DFT results

1. wurtzite-type ZnO substituted with lithium on 8.33% of the cation sites and compensating oxygen vacancies on 4.17% of the oxygen sites, stress-free, one quasi-random Zn44Li4O46 cell: DFT (LDA) (remark: not checked against measurements) longitudinal acoustic velocity along c (open circuit) 6.29 km/s
2. wurtzite GaN with 8.33% Zn and 8.33% Ti on the cation sublattice, stress-free, one quasi-random Ga40Zn4Ti4N48 cell: DFT-PBEsol (remark: not checked against measurements) longitudinal acoustic velocity along c (open circuit) 7.64 km/s
3. wurtzite AlN with Ca on 25% of the cation sites and Ta on 12.5% of the cation sites, stress-free, one quasi-random Al30Ca12Ta6N48 cell: DFT-r2SCAN longitudinal acoustic velocity along c (open circuit) 6.25 km/s
4. indium-doped wurtzite Al<sub>0.75</sub>Sc<sub>0.25</sub>N (2.08% of cation sites), stress-free, one quasi-random Al35Sc12InN48 cell: DFT (LDA) longitudinal acoustic velocity along c (open circuit) 8.99 km/s
5. calcium-doped wurtzite ZnO (8.33% of cation sites), stress-free, one quasi-random Zn44Ca4O48 cell: DFT-HSE06 (remark: not checked against measurements) longitudinal acoustic velocity along c (open circuit) 6.24 km/s
6. wurtzite GaN with 8.33% Mg and 8.33% Hf on the cation sublattice, (0001) film at +2% biaxial strain, one quasi-random Ga40Mg4Hf4N48 cell: DFT-r2SCAN (remark: not checked against measurements) longitudinal acoustic velocity along c (open circuit) 7.06 km/s
7. wurtzite GaN with 16.7% Mg and 16.7% Zr on the cation sublattice, stress-free, one quasi-random Ga32Mg8Zr8N48 cell: DFT (LDA) (remark: not checked against measurements) longitudinal acoustic velocity along c (open circuit) 6.99 km/s
8. boron-doped wurtzite GaN (8.33% of cation sites), stress-free, one quasi-random Ga44B4N48 cell: DFT-HSE06 (remark: not checked against measurements) longitudinal acoustic velocity along c (open circuit) 8.33 km/s
9. wurtzite GaN with 8.33% Ca and 8.33% Si on the cation sublattice, stress-free, one quasi-random Ga40Ca4Si4N48 cell: DFT-PBEsol (remark: not checked against measurements) longitudinal acoustic velocity along c (open circuit) 7.70 km/s
10. O-doped wurtzite Al<sub>0.75</sub>Sc<sub>0.25</sub>N with O on 6.25% of anion sites and charge-compensating vacancies on 2.08% of cation sites, (0001) film at +3% biaxial strain, one quasi-random Al35Sc12N45O3 cell: DFT-PBEsol (remark: not checked against measurements) longitudinal acoustic velocity along c (open circuit) 8.34 km/s
11. erbium-doped wurtzite AlN (8.33% of cation sites), stress-free, one quasi-random Al44Er4N48 cell: DFT-HSE06 longitudinal acoustic velocity along c (open circuit) 9.45 km/s
12. wurtzite AlN with Gd on 8.33% of the cation sites, (0001) film at -1% biaxial strain, one quasi-random Al44Gd4N48 cell: r2SCAN+rVV10 (remark: not checked against measurements) longitudinal acoustic velocity along c (open circuit) 9.76 km/s
13. dysprosium-doped wurtzite GaN (4.17% of cation sites), stress-free, one quasi-random Ga46Dy2N48 cell: r2SCAN+rVV10 (remark: not checked against measurements) longitudinal acoustic velocity along c (open circuit) 7.74 km/s
14. magnesium-doped wurtzite ZnS (8.33% of cation sites), stress-free, one quasi-random Zn44Mg4S48 cell: DFT (LDA) (remark: not checked against measurements) longitudinal acoustic velocity along c (open circuit) 6.13 km/s
15. wurtzite AlN with 16.7% Mg and 16.7% Sn on the cation sublattice, stress-free, one quasi-random Al32Mg8Sn8N48 cell: r2SCAN+rVV10 longitudinal acoustic velocity along c (open circuit) 9.10 km/s
16. wurtzite AlN with Zn on 16.7% of the cation sites and Hf on 16.7% of the cation sites, (0001) film at -1% biaxial strain, one quasi-random Al32Zn8Hf8N48 cell: DFT-PBEsol (remark: not checked against measurements) longitudinal acoustic velocity along c (open circuit) 7.46 km/s
17. wurtzite AlN with Sc on 16.7% of the cation sites, stress-free, one quasi-random Al40Sc8N48 cell: DFT-PBEsol longitudinal acoustic velocity along c (open circuit) 9.53 km/s
18. wurtzite AlN with 16.7% Be and 16.7% Ge on the cation sublattice, stress-free, one quasi-random Al32Be8Ge8N48 cell: r2SCAN+rVV10 longitudinal acoustic velocity along c (open circuit) 10.35 km/s
19. O-doped wurtzite AlN with O on 6.25% of anion sites and charge-compensating vacancies on 2.08% of cation sites, stress-free, Al47N45O3 cell: DFT-r2SCAN longitudinal acoustic velocity along c (open circuit) 10.97 km/s
20. lutetium-doped wurtzite GaN (8.33% of cation sites), (0001) film at +2% biaxial strain, one quasi-random Ga44Lu4N48 cell: DFT-PBEsol (remark: not checked against measurements) longitudinal acoustic velocity along c (open circuit) 6.91 km/s
21. wurtzite GaN with 4.17% Ca and 4.17% Ti on the cation sublattice, stress-free, one quasi-random Ga44Ca2Ti2N48 cell: DFT-r2SCAN (remark: not checked against measurements) longitudinal acoustic velocity along c (open circuit) 7.83 km/s
22. wurtzite AlN with 8.33% Ca and 4.17% Ta on the cation sublattice, stress-free, one quasi-random Al42Ca4Ta2N48 cell: DFT-HSE06 longitudinal acoustic velocity along c (open circuit) 9.51 km/s
23. lutetium-doped wurtzite Al<sub>0.75</sub>Sc<sub>0.25</sub>N (12.5% of cation sites), stress-free, one quasi-random Al30Sc12Lu6N48 cell: DFT-PBEsol longitudinal acoustic velocity along c (open circuit) 7.29 km/s
24. wurtzite ZnO with 4.17% Na and 4.17% Y on the cation sublattice, stress-free, one quasi-random Zn44Na2Y2O48 cell: r2SCAN+rVV10 (remark: not checked against measurements) longitudinal acoustic velocity along c (open circuit) 6.18 km/s
25. lanthanum-doped wurtzite GaN (16.7% of cation sites), (0001) film at -2% biaxial strain, one quasi-random Ga40La8N48 cell: DFT (LDA) (remark: not checked against measurements) longitudinal acoustic velocity along c (open circuit) 6.93 km/s
26. indium-doped wurtzite GaN (16.7% of cation sites), (0001) film at +2% biaxial strain, one quasi-random Ga40In8N48 cell: DFT (LDA) (remark: not checked against measurements) longitudinal acoustic velocity along c (open circuit) 7.35 km/s
27. wurtzite AlN with 16.7% Mg and 8.33% Ta on the cation sublattice, (0001) film at -3% biaxial strain, one quasi-random Al36Mg8Ta4N48 cell: DFT (LDA) (remark: not checked against measurements) longitudinal acoustic velocity along c (open circuit) 9.40 km/s
28. lutetium-doped wurtzite AlN (33.3% of cation sites), (0001) film at -1% biaxial strain, one quasi-random Al32Lu16N48 cell: DFT (LDA) (remark: not checked against measurements) longitudinal acoustic velocity along c (open circuit) 6.58 km/s
29. hafnium-doped wurtzite Al<sub>0.75</sub>Sc<sub>0.25</sub>N (6.25% of the cation sites) with 2.08% compensating cation vacancies, stress-free, one quasi-random Al32Sc12Hf3N48 cell: DFT-r2SCAN longitudinal acoustic velocity along c (open circuit) 8.32 km/s
30. wurtzite Zn0.67Mg0.33O with Ca on 4.17% of the cation sites, stress-free, one quasi-random Zn30Mg16Ca2O48 cell: DFT (LDA) (remark: not checked against measurements) longitudinal acoustic velocity along c (open circuit) 6.74 km/s
31. boron-doped wurtzite GaN (16.7% of cation sites), (0001) film at 0% biaxial strain, one quasi-random Ga40B8N48 cell: r2SCAN+rVV10 (remark: not checked against measurements) longitudinal acoustic velocity along c (open circuit) 8.15 km/s
32. wurtzite ZnO with Be on 8.33% of the cation sites, (0001) film at -3% biaxial strain, one quasi-random Zn44Be4O48 cell: r2SCAN+rVV10 (remark: not checked against measurements) longitudinal acoustic velocity along c (open circuit) 7.25 km/s